First-principles data

r²SCAN predicts that an O atom (bonded to 1 In, 1 Ga and 1 Zn; to 1 In, 1 Ga and 2 Zn without the defect; 2.77 Å from the defect) at interstitial H (charge +1; as a hydroxyl; nearest metals Zn at 2.3 Å, Zn at 2.6 Å, Zn at 2.6 Å, Zn at 2.7 Å and Ga at 2.8 Å) in a-InGaZnO4 (remark: not checked against measurements; a learned potential made the glass; without the cell's charged background, about 0.2 eV higher per unit of positive charge; with the core hole its sign may differ) has an initial-state O 1s core-level shift (CLS) from the mean O binding energy in the defect-free film of -0.04 eV and an initial-state O 1s core-level binding energy shift relative to the same atom in the defect-free structure of -0.94 eV.

LAK on r2SCAN geometries predicts that a Zn atom (bonded to 4 O; 3.11 Å from the defect) at interstitial H (charge +1; as a hydroxyl; nearest metals Zn at 2.2 Å, Zn at 2.5 Å, In at 2.6 Å, In at 2.8 Å and In at 2.8 Å) in amorphous multicomponent oxide with In, Ga and Zn cations in a mole ratio of 1:1:2 (remark: such values missed their lab check; a learned potential made the glass) has a QCC C_Q for Zn-67 of 39.3 MHz.

HSE06 on r2SCAN+rVV10 geometries predicts that an m-ZrO2 (010) slab in vacuum (P21/c, 4 cation layers) (without adsorbed species) (remark: not checked against measurements; the film left that phase as it relaxed, and what it became depends on the search) has a surface excess energy per unit area relative to the parent crystal, averaged over both sides of 1.093 J m-2, an energy with respect to the bulk monoclinic (P21/c) phase of 456.9 meV per cation and an absolute value of the vacuum-level discontinuity across the film of 0.00 eV.

HSE06-D3(BJ)//r2SCAN+rVV10 gives the reaction SiH3* → SiH2* + H* (decomposition of an adsorbed fragment; the group's H moves to a surface C atom that is bonded to its site) at two bonded surface atoms (Si-SiH3 and bare C) on 4H-polytype SiC(11-20) otherwise covered by H (1.07 nm² surface cell) (remark: not checked against measurements) a reaction energy (negative = exothermic) of -0.68 eV.

r²SCAN predicts that W at the Mo position in molybdenum mononitride (MoN) (space group Pnma, No. 62) (rich limits from the elemental reference phases or the onset of spontaneous vacancy formation, neglecting secondary compound phases) (remark: not checked against measurements; the perfect host can distort, which makes this less sure) has an E_sol(W), Mo-rich, μ_W = E_bulk(W) of 0.38 eV and an E_sol(W), N-rich, μ_W = E_bulk(W) of -0.64 eV.

rev-vdW-DF2 gives a vanadium-for-tungsten substitution paired with an adjacent hydrogen adatom in free-standing 2H-phase monolayer WSe2 a favoured charge state q for E_F in the middle of the gap of 0.00 e.

vdW-DF2 predicts that tricarbonyl(2,3-dimethylbutadiene)ruthenium adsorbed on TiN(111), with a full layer of O in the places of the next N, and H on one O in three (intact molecule, surface coverage 1.08 nm^-2) (remark: not checked against measurements; an idealized termination) has an E_slab+ads − E_slab − E_ads,free of -0.71 eV.

r2SCAN-D4//rev-vdW-DF2 gives solid Ga(C2H6Se)Cl3 (C2H6Se has SMILES C[Se]C) (molecular crystal, space group Pbcm, 4 formula units per primitive cell) (remark: the same calculation in rev-vdW-DF2 missed its lab check on differences between like compounds) an E_sub (no ZPE or thermal corrections) of 98.5 kJ mol⁻¹, a ΔH_subl at T = 298 K of 93.0 kJ mol⁻¹ and a D4 dispersion contribution to the static sublimation energy of 43.7 kJ mol⁻¹.

rev-vdW-DF2//r2SCAN+rVV10 gives the reaction Mo* + Hacac(g) → Mo(acac)(g) + 0.5 H2(g) at the added Mo atom (originally bonded to 4 Mo) on adatom-bearing Mo(110) (1.75 nm² surface cell) (remark: not checked against measurements; another spin state is close in energy) an overall ΔE per removed atom of 4.15 eV.

ωB97X-D3(BJ) predicts that gaseous SbH2(NCO) (name: dihydrido(isocyanato)antimony) has a Sb–H distance (center to ligand) of 1.701 Å, a Sb–N distance of 2.029 Å, a θ(H–Sb–H) of 91 degrees, a θ_min(H–Sb–N) of 93 degrees and a widest angle at antimony between Sb–H and Sb–N bonds of 94 degrees.

PBE0-D3(BJ) gives gaseous WO(OMe)4 a molecular dipole moment of 2.42 D, an orbital energy of the HOMO of -8.06 eV, a calculated frontier orbital energy gap of 6.06 eV, a zero-point vibrational energy (ZPVE) of 450.4 kJ mol⁻¹, a standard molar entropy at 298 K of 523 J/(mol K) and a harmonic IR peak position of the most intense band of 567 cm⁻¹.

ωB97X-D3(BJ) gives the gas-phase ligand exchange Ni(CH2CHCH2)Cp + AlH3 → NiH(CH2CHCH2) + AlH2Cp a length of the new nickel–hydrogen bond in the first reaction product of 1.49 Å, a Mayer bond order (MBO) of the newly formed Ni–H bond in the first product of 0.83, a q_Hirshfeld(Ni) in product 1 of 0.13 e, an Al-C distance (new bond, second product) of 2.23 Å, a Mayer bond order (MBO) of the newly formed Al–C bond in the second product of 1.88 and a partial atomic charge of aluminum in the second product (Hirshfeld method) of 0.40 e.